When the gas-phase dissociative electron attachment e⁻ + MgCp → Mg + Cp⁻ is calculated with B2GP-PLYP-D3(BJ)//ωB97X-D3(BJ) (remark: not checked against measurements), the thermochemical threshold energy at 0 K is 0.16 eV. When the gas-phase reaction Ir(hfac)(C2H4)2 + H2 → IrH(C2H4)2 + Hhfac (hfac: hexafluoroacetylacetonato) is calculated with ωB97M(2)//PBE0-D3(BJ) (remark: not checked against measurements), the reaction enthalpy at 298 K is 168.9 kJ/mol. When the gas-phase electron–GeOI collision process yielding the GeO⁺ fragment ion, a neutral I atom and 2 free electrons is calculated with PBE0-D3(BJ)//ωB97X-D3(BJ) (remark: not checked against measurements), the thermochemical threshold energy at 0 K is 11.28 eV. When a C atom (bonded to 3 H and S) of intact adsorbed MeSO3H on bare Ru(0001) (coverage 0.99 per nm²) is calculated with r2SCAN on r2SCAN+rVV10 geometries (remark: at best metastable, as a reacted form is lower), the Bader charge of C (ground state) is -0.21 e. We ran B2GP-PLYP-D3(BJ)//ωB97X-D3(BJ) on the gas-phase dissociative electron attachment e⁻ + AlPhCl2 → AlPhCl⁻ + Cl (remark: not checked against measurements) and found that its thermochemical threshold energy at 0 K is 3.38 eV. When the reaction SiHCl3(g) → SiHCl2* + Cl* (dissociative adsorption; SiHCl2 goes to the C atom and Cl to the Si atom) at an atom of a step's edge and the lower terrace's nearest (bare Si and bare C) on otherwise H-covered 4H-SiC(000-1) with bilayer steps (2.62 nm² cell) is calculated with r2SCAN+rVV10 (remark: not checked against measurements), the adsorption energy before reaction (negative if bound) is -0.41 eV and the reaction energy (from the separated reactants to the product) is -1.97 eV. We ran PBE0-D3(BJ)/SMD//B3LYP-D4 on the aqueous cleavage of the Si-O bond of Si(OH)2-O in the ring Si(OH)2O(SiH2O)4 (a cluster model of SiO2) by H3PO4 (3 additional explicit water molecules, 1 M etchant, associative mechanism) (remark: this method missed its lab check) and found that its Gibbs energy of the reactant complex relative to the separated reactants (25 °C) is 4.6 kJ/mol, its Gibbs energy of the first intermediate relative to the separated reactants (adduct, 25 °C) is 47.8 kJ/mol, its Gibbs energy of the second transition state relative to the separated reactants (H transfer, 25 °C) is 64.0 kJ/mol, its Gibbs energy of the second intermediate relative to the separated reactants (adduct, 25 °C) is 60.8 kJ/mol, its Gibbs energy of the third transition state relative to the separated reactants (Si-O breaks, 25 °C) is 65.0 kJ/mol and its Gibbs energy of the product complex relative to the separated reactants (25 °C) is 13.5 kJ/mol. When the gas-phase reaction Si(OiPr)4 → Si(OH)(OiPr)3 + propene is calculated with PBE0-D3(BJ) (remark: not checked against measurements), the reaction enthalpy at 298 K is 73.0 kJ/mol and the reaction entropy at 298 K and 1 bar is 200 J/(mol K). When gaseous HCS (name: thioformyl radical) is calculated with B2GP-PLYP-D3(BJ)//ωB97X-D3(BJ) (remark: not checked against measurements; spin-contaminated), the vertical electron affinity is 0.19 eV. When the reaction NbF3Cl2⁺(g) → NbF2Cl2(g) + F⁺(g) is calculated with ωB97M-V//ωB97X-D3(BJ) (remark: not checked against measurements), the dissociation energy at 0 K is 11.30 eV. We ran B3LYP-D4/C-PCM with no outer waters on the water-solvated [Cu(CH2N5)2(H2O)3] complex (square pyramidal, doublet, ligand bound by 2 ring N; ligand, in any protonation state: 5-aminotetrazolate) and found that its highest harmonic wavenumber is 3837 cm-1. When gaseous Ti(OEt)2⁺ (doublet, cation of: diethoxotitanium) is calculated with ωB97X-D3(BJ), the Ti-O distance (center to ligand) is 1.739 Å and the O-Ti-O angle is 131 degrees. We ran BEEF-vdW on rescaled rev-vdW-DF2 geometries on Sn in place of one Al atom in the top plane of the Al/Co-terminated CoAl(110) surface (remark: the same calculation in rev-vdW-DF2 missed its lab check on pure metals; run without spin, though it may be magnetic) and found that its substitution energy (Sn taken from solid α-Sn, Al returned to solid Al) is -0.03 eV and its segregation energy (from the like site 4.1 Å deep, negative if this site is favored) is -2.03 eV. When the recoil ejection of Cl from the surface of (111)-oriented Si slab with one Si-H bond per top atom, to which 2.6 HCl per nm² is then added (primary knock-on atom Cl in the topmost position, 1 Cl–Si bond to the slab, directed along the normal toward vacuum, 1.15 nm² cell, 0 K) is calculated with r2SCAN molecular dynamics (remark: this method missed its lab check on differences between elements' cohesive energies; from the kinematics of one elastic head-on hit from behind, so not a sputtering threshold), the minimum He ion energy to give the threshold recoil is 10.7 eV, the minimum Ne ion energy to give the threshold recoil is 4.22 eV, the minimum Ar ion energy to give the threshold recoil is 3.91 eV, the minimum Kr ion energy to give the threshold recoil is 4.67 eV, the minimum Xe ion energy to give the threshold recoil is 5.82 eV and the minimum electron energy to give the threshold recoil is 59.5 keV. We ran ωB97M-V//ωB97X-D3(BJ) on the gas-phase dissociative electron attachment e⁻ + GaMe2(dmp) → GaMe(dmp)⁻ + CH3 (dmp: 3-dimethylaminopropyl) (remark: not checked against measurements) and found that its thermochemical threshold energy at 0 K is 2.85 eV. When Ce-substituted polar orthorhombic ZrO2 (6.25% of cation sites) with plane-by-plane dopant filling of adjacent cation planes normal to the Pca2_1 c axis (unstressed, Zr30Ce2O64 simulation cell, uniform polarization switching through a tetragonal intermediate structure) is calculated with r2SCAN+rVV10, the volume per cation site (at the transition state) is 34.41 Å³ and the calculated band gap (at the transition state) is 2.53 eV. When the reaction CH3CCC(CH3)O* → CH3C(O)CCCH2* + H* on Ru/Si-terminated CsCl-type RuSi(110) is calculated with rev-vdW-DF2 (remark: not checked against measurements), the reaction energy (each species adsorbed separately) is 0.38 eV. When interstitial H in amorphous InGaZnO4 (cooled at 3 K/ps) (mean over sites) is calculated with HSE (remark: a learned potential made the glass; not checked against measurements), the lowest single-hop barrier (charge +1, the proton moves to another O) is 0.67 eV. We ran r2SCAN ΔSCF on r2SCAN+rVV10 geometries on a C atom (in CH3Si; bonded to 3 H and Si) of reacted SiMeCl3 (split into CH3Si (on Al and Ru) and 3 × Cl (on Al and Ru)) on clean (110) surface of RuAl (areal coverage of 1.00 per square nanometer) (remark: not checked against measurements; other products may be lower) and found that its core-level C 1s binding-energy shift (relative to C bonded to 3 H and Si in gaseous SiMeCl3, after adding the adsorbate-free surface's work function) is -1.86 eV, its initial-state part of the C 1s shift (relative to C bonded to 3 H and Si in gaseous SiMeCl3, after adding the adsorbate-free surface's work function) is 0.30 eV and its final-state (screening) part of the C 1s shift (relative to C bonded to 3 H and Si in gaseous SiMeCl3, after adding the adsorbate-free surface's work function) is -2.16 eV. When HfCl4 adsorbed on a full inhibitor layer of (dimethylamino)dimethyl(octyl)silane (bound by SiMe2(nOct)(NMe2) → SiC11H26N* + CH3*; 1.3 per nm²), less one molecule per cell, on bare W(110) (1.48 nm² cell) is calculated with transition-state theory on optB88-vdW//r2SCAN+rVV10 (remark: not checked against measurements; with estimated vibrations), the Arrhenius activation energy of molecular desorption (250 °C) is 2.20 eV, the log10 of the rate constant of molecular desorption in s⁻¹ (150 °C) is -7.9, the log10 of the rate constant of molecular desorption in s⁻¹ (250 °C) is -2.8 and the log10 of the rate constant of molecular desorption in s⁻¹ (350 °C) is 0.5. When Zn-Si co-doped wurtzite GaN with 8.33% Zn and 8.33% Si on the cation sites (stress-free, Ga40Zn4Si4N48 SQS supercell, one configuration, monodomain) is calculated with HSE (remark: not checked against measurements), the piezoelectric constant e33 is 0.71 C/m², the piezoelectric constant e31 is -0.42 C/m², the piezoelectric constant e15 is -0.28 C/m² and the piezoelectric constant e31,f of a clamped film is -0.60 C/m². When the gas-phase reaction AlH2(OEt) → AlH + EtOH is calculated with ωB97M-V//PBE0-D3(BJ) (remark: not checked against measurements), the activation enthalpy at 298 K (one step) is 296.0 kJ/mol, the Gibbs energy of activation at 298 K and 1 bar (one step) is 295 kJ/mol, the Gibbs energy of activation at 500 K and 1 bar (one step) is 295 kJ/mol and the Gibbs energy of activation at 700 K and 1 bar (one step) is 295 kJ/mol. When Hf2PbC MAX phase is calculated with PBEsol + Boltzmann transport (remark: the same calculation in r2SCAN missed its lab check), the phonon-limited resistivity at 295 K (along a) is 11.7 μΩ cm, the phonon-limited resistivity at 295 K (along c) is 43.0 μΩ cm and the phonon-limited resistivity at 295 K (averaged over directions) is 15.4 μΩ cm. We ran CCSD(T)//ωB97X-D3(BJ) on the gas-phase dissociative ionization e⁻ + GeMe2Cl → GeMeCl⁺ + CH3 + 2 e⁻ (remark: not checked against measurements) and found that its thermochemical threshold energy at 0 K is 10.56 eV. We ran r²SCAN on 3C-SiC (F-43m) with N on 3.7% of the C sites (1.8×10²¹ cm⁻³) (periodic array of neutral dopants, at the undoped r2SCAN lattice, no spin-orbit coupling) (remark: not checked against measurements) and found that its band velocity relative to the undoped band's (corrected for the array's band folding, at the Fermi surface) is 0.99, its spectral weight kept by the unfolded band (at the Fermi surface) is 96 %, its share of the band on N (at the Fermi surface) is 2.8 % and its share of the band on the replaced atom before doping (at the Fermi surface) is 1.1 %. When the gas-phase dissociative ionization e⁻ + AlMe2(iPr) → AlMe2 + iPr⁺ + 2 e⁻ is calculated with CCSD(T)//ωB97X-D3(BJ) (remark: not checked against measurements), the thermochemical threshold energy at 0 K is 10.52 eV. We ran r²SCAN on HfCuGe2 [P4/nmm] (crystal structure from r2SCAN) and found that its ballistic conductance per area (across the (001) plane) is 0.412 ×10¹⁵ S/m², its ballistic conductance per area (across the (100) plane) is 0.616 ×10¹⁵ S/m², its ballistic conductance per area (across the (110) plane) is 0.563 ×10¹⁵ S/m², its ballistic conductance per area (across the (101) plane) is 0.597 ×10¹⁵ S/m² and its ballistic conductance per area (across the (111) plane) is 0.561 ×10¹⁵ S/m². When the gas-phase reaction Mo(NH2)4 → Mo(NH2)3 + NH2 is calculated with a collision-limit estimate on ωB97M(2)//PBE0-D3(BJ) (remark: not checked against measurements), the log10 of an upper bound on the high-pressure rate constant in s⁻¹ (200 °C) is -14.6, the log10 of an upper bound on the high-pressure rate constant in s⁻¹ (300 °C) is -8.6 and the log10 of an upper bound on the high-pressure rate constant in s⁻¹ (400 °C) is -4.4. When AlH2(ads) → AlH(ads) + H(ads) on the Mo(110) surface is calculated with RPBE//rev-vdW-DF2 (remark: no saddle, as the path falls straight to the products; the top lies below the separated reactants or products), the energy of the proposed path's top above the adsorbed reactant is -0.02 eV. When gaseous MoCpF (name: (cyclopentadienyl)fluoromolybdenum) is calculated with binary-encounter-Bethe (BEB) theory on Hartree-Fock orbitals with an ωB97M-V threshold (remark: not checked against measurements; Hartree-Fock's electronic state may differ from DFT's), the electron-impact ionization rate coefficient (Maxwellian electrons, kT = 2 eV) is 8.8e-16 m³/s, the electron-impact ionization rate coefficient (Maxwellian electrons, kT = 3 eV) is 5e-15 m³/s, the electron-impact ionization rate coefficient (Maxwellian electrons, kT = 5 eV) is 2.6e-14 m³/s and the electron-impact ionization rate coefficient (Maxwellian electrons, kT = 10 eV) is 1.2e-13 m³/s. We ran PBE0-D3(BJ)//ωB97X-D3(BJ) on gaseous Mo(NtBu)(OH)2 (name: (tert-butylimido)dihydroxomolybdenum) (remark: not checked against measurements) and found that its anion vertical detachment energy is 0.95 eV. We ran HSE06 (partly with r2SCAN force constants) + T-matrix and Boltzmann transport on Zn on the Ga site in hexagonal GaN (-1 charge state, 1 × 10²⁰ defects per cm³, excluding scattering by free carriers, isotropic average) (remark: the same calculation in r2SCAN missed its lab check on dopants that give free carriers; the defect's scattering is probably a little low) and found that its lattice thermal conductivity at 300 K (with only the defect's force-constant change) is 184 W/(m K).